SnF4(001) slab, reaction Sn(CH3)* + F* + CH4(g) → Sn(CH3)2* + HF(g) at a top Sn atom (originally bonded to 6 F), periodic surface cell, 1.65 nm² in area by HSE06-D3(BJ)//r²SCAN+rVV10 (remark: not checked against measurements; a state may be metastable) → reaction energy of the ligand uptake step 1.79 eV
InF3(01-12) slab, reaction InI2* + F* + SiI4(g) → InI3* + SiFI3(g) at a top In atom (originally bonded to 6 F), periodic surface cell, 1.17 nm² in area by ωB97M-V//r²SCAN+rVV10 (remark: not checked against measurements; a state may be metastable) → reaction energy of the ligand uptake step -0.52 eV
amorphous HfF4, reaction Hf(py)* + pyridine(g) → Hf(py)2* (py = pyridine) at a top Hf atom (originally bonded to 6 F), 1.39 nm² cell by r²SCAN+rVV10 (remark: not checked against measurements; a state may be metastable; one site of one small amorphous model) → reaction energy of the ligand uptake step -1.03 eV
ZrF4 in amorphous form, reaction ZrCl* + F* + HCl(g) → ZrCl2* + HF(g) at a top Zr atom (originally bonded to 6 F), periodic surface cell, 1.39 nm² in area by RPBE//r²SCAN+rVV10 (remark: not checked against measurements; a state may be metastable; one site of one small amorphous model) → reaction energy of the ligand uptake step 0.65 eV
fluorinated β-Ga2O3(010) with 11.6 F/nm², reaction Ga(hfac)2* + F* + Hhfac(g) → Ga(hfac)3* + HF(g) at a top Ga atom (originally bonded to 3 F and 2 O), periodic surface cell, 1.37 nm² in area by RPBE//r²SCAN+rVV10 (remark: not checked against measurements; a state may be metastable; crowded by its periodic images; the surface is metastable, as it has a lower form) → reaction energy of the ligand uptake step 1.54 eV
fluorinated monoclinic HfO2(-111) surface at a F coverage of 18.3 nm⁻², reaction Hf* + F* + Ga(NMe2)3(g) → Hf(NMe2)* + GaF(NMe2)2(g) at a top Hf atom (originally bonded to already come out onto the surface, 6.3 Å from its site, and has 6 F), for a reconstructed variant of the surface, lateral cell area 1.31 nm² by RPBE//r²SCAN+rVV10 (remark: not checked against measurements; the surface has many rebuilt forms, and lower ones may exist; the surface is metastable, as it has a lower form) → reaction energy of the ligand uptake step 0.32 eV
LiF(100) slab, reaction Li* + F* + SiH4(g) → LiH* + SiH3F(g) at a top Li atom (originally bonded to 5 F), periodic surface cell, 1.18 nm² in area by RPBE//r²SCAN+rVV10 (remark: not checked against measurements) → reaction energy of the ligand uptake step 1.40 eV
YF3(010), reaction Y(CH3)2* + F* + Al(CH3)3(g) → Y(CH3)3* + AlF(CH3)2(g) at a top Y atom (originally bonded to 8 F), 1.66 nm² cell by r²SCAN+rVV10 (remark: not checked against measurements) → reaction energy of the ligand uptake step 1.66 eV
GaF3(01-12) at its fivefold site, reaction Ga(HCOO)* + F* + HCOOH(g) → Ga(HCOO)2* + HF(g) at a top Ga atom (originally bonded to 5 F), 2.01 nm² cell by ωB97M-V//r²SCAN+rVV10 (remark: not checked against measurements; a state may be metastable) → reaction energy of the ligand uptake step -0.38 eV
BaF2(111) slab, reaction Ba* + F* + CH4(g) → Ba(CH3)* + HF(g) at a top Ba atom (originally bonded to 7 F), periodic surface cell, 1.48 nm² in area by HSE06-D3(BJ)//r²SCAN+rVV10 (remark: not checked against measurements) → reaction energy of the ligand uptake step 3.03 eV
β-PbF2(111), reaction Pb* + F* + Al(CH3)3(g) → Pb(CH3)* + AlF(CH3)2(g) at a top Pb atom (originally bonded to 7 F), 1.35 nm² cell by RPBE//r²SCAN+rVV10 (remark: not checked against measurements) → reaction energy of the ligand uptake step 1.99 eV
δ-ZnCl2(100) surface, reaction Zn* + Cl* + H(Me2amd)(g) → Zn(Me2amd)* + HCl(g) (Me2amd = N,N'-dimethylacetamidinate) at a top Zn atom (originally bonded to 4 Cl), periodic surface cell, 1.82 nm² in area by r²SCAN+rVV10 (remark: not checked against measurements) → reaction energy of the ligand uptake step 0.29 eV
LaCl3(10-10) slab, reaction La* + PMe3(g) → La(PMe3)* at a top La atom (originally bonded to 8 Cl), periodic surface cell, 1.96 nm² in area by HSE06-D3(BJ)//r²SCAN+rVV10 (remark: not checked against measurements) → reaction energy of the ligand uptake step -1.44 eV
α-AlF3 (01-12) surface with one additional AlF3 unit on it, reaction Al* + F* + HBr(g) → AlBr* + HF(g) at the added Al atom (originally bonded to 5 F), periodic surface cell, 1.92 nm² in area by rev-vdW-DF2//r²SCAN+rVV10 (remark: not checked against measurements) → reaction energy of the ligand uptake step 0.36 eV
bare a-Al2O3, reaction AlCl3(PMe3)* + PMe3(g) → AlCl3(PMe3)2* at a top Al atom (originally bonded to 3 O), periodic surface cell, 1.11 nm² in area by HSE06-D3(BJ)//r²SCAN+rVV10 (remark: not checked against measurements; a state may be metastable; one patch of a glass that a learned potential made) → reaction energy of the ligand uptake step -0.29 eV
fivefold site of ScF3(100), reaction ScCl* + F* + SiCl4(g) → ScCl2* + SiFCl3(g) at a top Sc atom (originally bonded to 5 F), periodic surface cell, 1.62 nm² in area by HSE06-D3(BJ)//r²SCAN+rVV10 (remark: not checked against measurements; a state may be metastable) → reaction energy of the ligand uptake step -0.09 eV
β-ZrF4(100) with one added ZrF4 unit, reaction Zr(C2H5)* + F* + C2H6(g) → Zr(C2H5)2* + HF(g) at the added Zr atom (originally bonded to 6 F), 1.54 nm² cell by ωB97M-V//r²SCAN+rVV10 (remark: not checked against measurements) → reaction energy of the ligand uptake step 2.27 eV
bare bixbyite In2O3(111), reaction InCl3* + CH3CN(g) → InCl3(CH3CN)* at a top In atom (originally bonded to 5 O), 1.78 nm² cell by HSE06-D3(BJ)//r²SCAN+rVV10 (remark: not checked against measurements; a state may be metastable; the last uptake includes an O atom's return to its site) → reaction energy of the ligand uptake step -0.71 eV
α-PdCl2(110), reaction Pd* + TMEDA(g) → Pd(TMEDA)* (TMEDA = tetramethylethylenediamine) at a top Pd atom (originally bonded to 4 Cl), 1.55 nm² cell by RPBE//r²SCAN+rVV10 (remark: not checked against measurements) → reaction energy of the ligand uptake step -0.33 eV
adatom-bearing Rh(111), reaction Rh(HCOO)* + HCOOH(g) → Rh(HCOO)2* + 0.5 H2(g) at the added Rh atom (originally bonded to 3 Rh), periodic surface cell, 1.55 nm² in area by rev-vdW-DF2//r²SCAN+rVV10 (remark: not checked against measurements; its electronic state is in doubt; r2SCAN+rVV10's magnetism here may be an artefact) → reaction energy of the ligand uptake step -0.83 eV
NiCl2(10-14) surface with one added formula unit of NiCl2, reaction Ni* + Cl* + Hhfac(g) → Ni(hfac)* + HCl(g) at the added Ni atom (originally bonded to 4 Cl), periodic surface cell, 1.44 nm² in area by HSE06-D3(BJ)//r²SCAN+rVV10 (remark: not checked against measurements) → reaction energy of the ligand uptake step -0.50 eV
pristine bixbyite Sc2O3(111) surface, reaction Sc(acac)2* + Hacac(g) → Sc(acac)3* + H* (on O) at a top Sc atom (originally bonded to 5 O), periodic surface cell, 1.67 nm² in area by rev-vdW-DF2//r²SCAN+rVV10 (remark: not checked against measurements; a state may be metastable; the last uptake includes an O atom's return to its site) → reaction energy of the ligand uptake step -0.64 eV
bare monoclinic HfO2(-111), reaction Hf(OCH3)3* + CH3OH(g) → Hf(OCH3)4* + H* (on O) at a top Hf atom (originally bonded to 6 O), 1.31 nm² cell by rev-vdW-DF2//r²SCAN+rVV10 (remark: not checked against measurements; a state may be metastable) → reaction energy of the ligand uptake step -0.70 eV
CuCl2(001) slab, reaction Cu* + NMe3(g) → Cu(NMe3)* at a top Cu atom (originally bonded to 4 Cl), periodic surface cell, 1.67 nm² in area by r²SCAN+rVV10 (remark: not checked against measurements; a lower magnetic state may exist; a state may be metastable) → reaction energy of the ligand uptake step -0.42 eV
(10-10) surface of fluorinated wurtzite-type ZnO, 11.9 F atoms/nm², reaction Zn* + NH3(g) → Zn(NH3)* at a top Zn atom (originally bonded to 4 F and 1 O), periodic surface cell, 1.34 nm² in area by rev-vdW-DF2//r²SCAN+rVV10 (remark: not checked against measurements; the surface is metastable, as it has a lower form) → reaction energy of the ligand uptake step -0.97 eV
clean NiO(100) surface, reaction Ni(CH3COO)* + CH3COOH(g) → Ni(CH3COO)2* + H* (on O) at a top Ni atom (originally bonded to 5 O), periodic surface cell, 1.38 nm² in area by HSE06-D3(BJ)//r²SCAN+rVV10 (remark: not checked against measurements) → reaction energy of the ligand uptake step -0.83 eV
LaF3(0001) slab, reaction La* + F* + SiH4(g) → LaH* + SiH3F(g) at a top La atom (originally bonded to 9 F), periodic surface cell, 1.33 nm² in area by RPBE//r²SCAN+rVV10 (remark: not checked against measurements) → reaction energy of the ligand uptake step 0.83 eV
CoCl2(10-14) slab, reaction Co(py)* + pyridine(g) → Co(py)2* (py = pyridine) at a top Co atom (originally bonded to 5 Cl), periodic surface cell, 1.49 nm² in area by rev-vdW-DF2//r²SCAN+rVV10 (remark: not checked against measurements) → reaction energy of the ligand uptake step -0.66 eV
pristine rutile TiO2(110), reaction Ti* + H(Me2amd)(g) → Ti(Me2amd)* + H* (on O) (Me2amd = N,N'-dimethylacetamidinate) at a top Ti atom (originally bonded to 5 O), periodic surface cell, 1.15 nm² in area by r²SCAN+rVV10 (remark: not checked against measurements; sensitive to the slab's thickness) → reaction energy of the ligand uptake step -2.31 eV
AlOF in amorphous form, reaction Al* + CO(g) → Al(CO)* at a top Al atom (originally bonded to 4 F and 2 O), for a reconstructed variant of the surface, lateral cell area 1.39 nm² by rev-vdW-DF2//r²SCAN+rVV10 (remark: not checked against measurements; a state may be metastable; one site of one small amorphous model) → reaction energy of the ligand uptake step 0.01 eV
NiF2(110), reaction NiCl* + F* + HCl(g) → NiCl2* + HF(g) at a top Ni atom (originally bonded to 5 F), 1.20 nm² cell by ωB97M-V//r²SCAN+rVV10 (remark: not checked against measurements; a state may be metastable) → reaction energy of the ligand uptake step 0.01 eV
MgF2(110) slab, reaction Mg* + F* + HCl(g) → MgCl* + HF(g) at a top Mg atom (originally bonded to 5 F), periodic surface cell, 1.58 nm² in area by HSE06-D3(BJ)//r²SCAN+rVV10 (remark: not checked against measurements; a state may be metastable) → reaction energy of the ligand uptake step 0.72 eV